Simulation summary

At the r2SCAN level, BeInAlTe₄ in I4̄ shows a phonon thermal conductivity κph in the direction where it is highest, from the Boltzmann equation with r2SCAN at 300 K of 5.59 W/(m·K).
At the ensemble Monte Carlo (on r²SCAN's valleys corrected by HSE06, with an input set by hand) level, chalcopyrite BeSiAs₂ (bands: hse06, direction: fastest, kelvin: 300, field: 100, length: 50, deformation: 0.7) (remark: with an input chosen by hand) shows a maximum of the electron velocity–field curve of 1.25 10⁷ cm/s, a field required for 90% of maximum electron velocity of 29 kV/cm, an electron velocity roll-off from the peak field Ep to 2E_p of 8 %, an electron drift velocity under an applied field of 100 kV/cm of 1.19 10⁷ cm/s, an average carrier energy for electrons under a 100 kV/cm applied field of 0.271 eV and an electron v_avg from x = 0 to 50 nm under an applied field of 100 kV/cm of 1.56 10⁷ cm/s.
At the a fit to the RPA's screening (on r²SCAN's bands) level, RbAlF4 in P4/mbm shows an inverse screening length of 1.47 Å⁻¹.
According to HSE06, HfGe₂O₆ in C2/c has a computed VBM–CBM gap of 6.0 eV.